DFT results

We ran DFT (LDA) on NiMn3Te4 (space group C2/m) and found that its mean atomic volume is 18 Å³ per atom.
We ran DFT-PBEsol on ScGaBN₃ (space group No. 8) and found that its mean bond length between the Sc site and its 4 nearest neighbours is 2.071 Å.